Within r²SCAN+U+rVV10, PdCrCl6 (P2/c) is found to have a magnetic moment of 0.00 μB per atom.

CsZn4SbP2 (P4/mmm) was studied in r²SCAN, where its magnetic moment equals 0.00 μB per atom.

Cs2Li2TiTe4 (Ibam) was studied in GGA-PBE, where its magnetic moment equals 0.00 μB per atom.

Ca3ZnMnO6 (R-3c) was studied in r²SCAN+U, where its magnetic moment equals 0.00 μB per atom.

Within r²SCAN+D4, NO2 (Cm) is found to have a magnetic moment of 0.00 μB per atom.

BeCrBO4 (C2/m) was studied in GGA-PBE, where its magnetic moment equals 0.00 μB per atom.

Ca4Ni3C5 (C2/m) was studied in GGA-PBE, where its magnetic moment equals 0.00 μB per atom.

Within r²SCAN+U, Cs3CoO3(O2) (P-1) is found to have a magnetic moment of 0.00 μB per atom.

Within r²SCAN0, vaterite CaCO3 (C2 model) is found to have a magnetic moment of 0.00 μB per atom.

Within r²SCAN+D4, LaTeBr (Pnma) is found to have a magnetic moment of 0.00 μB per atom.

Within r²SCAN, Mg2NiRh4PtB2 (P4/mbm) is found to have a magnetic moment of 0.16 μB per atom.

SrMnO2 (C2/m) was studied in r²SCAN+U, where its magnetic moment equals 0.00 μB per atom.

Within r²SCAN, BaAgCuS2 (P4/nmm) is found to have a magnetic moment of 0.00 μB per atom.

Ca2TiReO6 (P21/c) was studied in HSE, where its magnetic moment equals 0.00 μB per atom.

Within r²SCAN+U, Li2Co2(SO4)3 (C2) is found to have a magnetic moment of 0.00 μB per atom.

Ag6V2O7 (R-3) was studied in r²SCAN+rVV10, where its magnetic moment equals 0.00 μB per atom.

BaMgAu (P-62m) was studied in GGA-PBE, where its magnetic moment equals 0.00 μB per atom.

MnS (P-3m1) was studied in r²SCAN+rVV10, where its magnetic moment equals 0.00 μB per atom.

Tm2Zr2O5Te2 (I4/mmm) was studied in r²SCAN+rVV10 (remark: 4f moments left out), where its magnetic moment equals 0.00 μB per atom.

ScMoC2 (P63/mmc) was studied in r²SCAN, where its magnetic moment equals 0.00 μB per atom.

K11Nd2As3 (P-3m1) was studied in r²SCAN (remark: 4f moments left out), where its magnetic moment equals 0.00 μB per atom.

Within r²SCAN, BaNiF6 (R-3m) is found to have a magnetic moment of 0.00 μB per atom.

CuNb3Se6 (P6322) was studied in r²SCAN+rVV10 (remark: the magnetic order is undecided), where its magnetic moment equals 0.00 μB per atom.

Yb2ScTaO6 (P21/c) was studied in GGA-PBE, where its magnetic moment equals 0.00 μB per atom.